HSEsol gives Ga<sub>4</sub>S<sub>4</sub>Sn (space group Pa-3, No. 205) a V/N of 21.8 Å^3/atom.
DFT (r2SCAN) gives the O<sub>3</sub>W(01-12) surface (space group R3c, No. 161) an IP of 8.02 eV.
hybrid DFT (HSE06) gives CdKMgPrS<sub>4</sub> (space group P3m1, No. 156) (remark: 4f levels left out) a calculated band gap E<sub>g</sub> of 3.16 eV.
DFT (r2SCAN) predicts that the AsLiLu<sub>2</sub>Mg<sub>2</sub>S<sub>4</sub>(201) surface (space group C2/m, No. 12) has a surface energy of 0.58 J m⁻².
DFT (r2SCAN) predicts that HfO<sub>8</sub>Pt<sub>6</sub> (space group Fm-3m, No. 225) has a V/N of 14.6 Å^3/atom.
r2SCAN+rVV10 gives Ge<sub>3</sub>Te<sub>5</sub> (space group R-3m, No. 166) a ρ<sub>calc</sub> of 6.59 g/cm^3, a formation energy with respect to competing phases of 111 meV/atom, an E<sub>coh</sub> of 3.03 eV per atom and an electronic density of states at the Fermi level N(E<sub>F</sub>) of 0.54 per eV per atom.
hybrid DFT (HSE06) predicts that Al<sub>2</sub>O<sub>7</sub>Si<sub>2</sub> (space group P-1, No. 2) (temperature: 300) has a maximum directional lattice thermal conductivity κ<sub>lat</sub> at T = 300 K (BTE with HSE06 force constants) of 27.24 W m-1 K-1, a κ<sub>L</sub>,avg (300 K, isotopically pure, BTE, HSE06) of 24.99 W m-1 K-1, a 4-phonon scattering normalised by total scattering for heat-transporting modes at 300 K (phonon Boltzmann equation, HSE06 hybrid DFT) of 7.6 %, a phonon mean free path at 50% cumulative lattice thermal conductivity at 300 K (BTE, HSE06) of 116.7 nm, a lattice contribution to the a-axis thermal conductivity at 300 K (HSE06 + BTE) of 26.35 W m-1 K-1 and a lattice thermal conductivity along the b axis at 300 K from the Boltzmann transport equation with HSE06 of 22.65 W m-1 K-1.
DFT (r2SCAN) gives the (021) surface of Ba4Bi2Cd2O10(O2) (space group Cm) (remark: may be polar) a surface energy of 0.83 J m⁻².